First-principles data

crystal  symmetry  system  method  remark  result
TiRuRhZn  F-43m, No. 216  -  r²SCAN  -  ΔH<sub>f</sub> -0.62 eV/atom
Y<sub>2</sub>Co<sub>2</sub>Ga  Cmmm, No. 65  (100) face, 3.7 Å thick  r²SCAN  -  DOS within ~0.2 eV of E<sub>F</sub> 0.839 states/eV per atom; degree of spin polarisation around E<sub>F</sub> -2.96 %; highest spin magnetic moment among all atomic sites 1.566 μB
HfO<sub>2</sub>  P4<sub>2</sub>/nmc, No. 137  cobalt replacing hafnium, 12.5% Co-doped  HSE  -  a 3.586 Å; length of lattice vector c 5.071 Å; mean distance between the dopant and its 4 nearest neighbours 1.834 Å; volumetric strain based on volume per atom -1.665 %
RbTeS<sub>2</sub>  P1, No. 1  -  optB88-vdW  doubtful  hole effective mass (harmonic mean over directions) 0.949 mₑ
ordered ZnSiP<sub>0.5</sub>Sb<sub>1.5</sub>  C2, No. 5  -  PBEsol+D3(BJ)  -  ΔH<sub>f</sub> 0.11 eV/atom
ordered CdSe<sub>0.75</sub>Te<sub>0.25</sub>  Amm2, No. 38  neutral cadmium monovacancy (next to 4 Se), cell size N<sub>atoms</sub> = 32  r²SCAN  doubtful: the moment doesn't fit the electron count, so bands are partly filled on this k-mesh  total spin moment m<sub>s</sub> of the cell 0.635 μB; highest spin magnetic moment among all atomic sites 0.099 μB
ordered Sr<sub>0.25</sub>Ca<sub>0.75</sub>Mg  P4/mmm, No. 123  neutral calcium monovacancy (site 1 of 3), cell size N<sub>atoms</sub> = 32  OFR2  -  DOS within ~0.4 eV of E<sub>F</sub> 0.877 states/eV per atom
ZrSnS<sub>4</sub>  P2<sub>1</sub>, No. 4  scandium replacing zirconium, on 1 of 4 sublattice sites  r²SCAN  -  a 6.327 Å; b lattice parameter 6.069 Å; length of lattice vector c 6.926 Å; mean distance between the dopant and its 7 nearest neighbours 2.688 Å; volumetric strain based on volume per atom -0.139 %
Zr<sub>12</sub>AgAl<sub>3</sub>  P4/mmm, No. 123  neutral aluminum on the zirconium site (site 5 of 5), 32-atom cell, μ<sub>i</sub> = μ<sub>i</sub>(pure element)  OFR2  doubtful: it includes the strain energy of another functional's geometry  formation energy E<sub>f</sub> 0.03 eV
Pt<sub>2</sub>NiPdS<sub>8</sub>  P-1, No. 2  -  rVV10  -  K<sub>0</sub> 56 GPa
Sc<sub>2</sub>RuZn<sub>2</sub>  I4/mmm, No. 139  -  HISS  doubtful  DOS within ~0.2 eV of E<sub>F</sub> 0.223 states/eV per atom
Ti12SnPb3  Imm2  -  r²SCAN+rVV10  -  calculated VBM–CBM gap 0.00 eV
Zn<sub>3</sub>In  -  (001) thin film, thickness ≈ 8 Å, Pb substituted for the outermost In  HSE  -  calculated VBM–CBM gap 0.00 eV
HfZrIr<sub>3</sub>W  R3m, No. 160  -  MACE-MPA-0 (machine-learned potential)  -  ΔH<sub>f</sub> -0.66 eV/atom
RhPt<sub>8</sub>Pd<sub>2</sub>  C2/m, No. 12  (001) face, 5.9 Å thick  GGA-PBEsol  -  surface energy σ 2.19 J/m²
CaRuCuSi<sub>2</sub>  -  (100) thin film, thickness ≈ 8 Å, La substituted for the outermost Ca  HSE  doubtful  DOS within ~0.2 eV of E<sub>F</sub> 0.318 states/eV per atom
GaAlNP  P3m1, No. 156  -  GGA-PBEsol  without LO-TO splitting  highest Γ-point phonon frequency 661 cm-1
CrGe<sub>2</sub>F<sub>6</sub>  P-1, No. 2  two-dimensional (2D) nanosheet, 2L  HSE  -  electron effective mass m* 0.95 mₑ
K<sub>5</sub>RbBr<sub>6</sub>  Cm, No. 8  -  DSH  -  calculated VBM–CBM gap 7.56 eV
YAuBi<sub>2</sub>  -  (101) thin film, ~8 Å slab cut parallel to {112} of the tetragonal parent structure, with Sn occupying the outermost Bi sites  BEEF-vdW  -  electron work function 4.48 eV
GeAsSe  C2/m  -  r²SCAN+D3(BJ)  -  calculated lowest direct band-gap energy E<sub>dir</sub> 0.770 eV
δ′-NbN  P6<sub>3</sub>/mmc, No. 194  barium replacing niobium, on 1 of 24 sublattice sites  mBEEF  doubtful: it includes the strain energy of another functional's geometry  substitutional energy 5.91 eV
Ta2WMoO11  R3m  -  rVV10  -  calculated lowest direct band-gap energy E<sub>dir</sub> 2.713 eV
ScCu<sub>9</sub>Al<sub>2</sub>  C2/m, No. 12  neutral copper monovacancy (6-fold site), cell size N<sub>atoms</sub> = 36  GGA-PBEsol  -  DOS within ~0.4 eV of E<sub>F</sub> 0.443 states/eV per atom